Compound  Space group  System  Theory  Remark  Arrhenius activation energy of the a-axis net-transport diffusion coefficient (not the tracer one) of Ni at 300 °C [eV]  log10 of the mass-transport (non-tracer) diffusion coefficient of Ni along the a axis in cm²/s at 100 °C  log10 of the mass-transport (non-tracer) diffusion coefficient of Ni along the a axis in cm²/s at 300 °C  log10 of the mass-transport (non-tracer) diffusion coefficient of Ni along the a axis in cm²/s at 400 °C
Al3 Ni1  #62  0.2 at.% excess Al  RPBE + transition-state theory with r2SCAN vibrations  the same calculation in r2SCAN missed its lab check on diffusion in compounds; leaves out a mechanism that could be faster; a lower path may exist  2.37  -33.9  -22.8  -19.7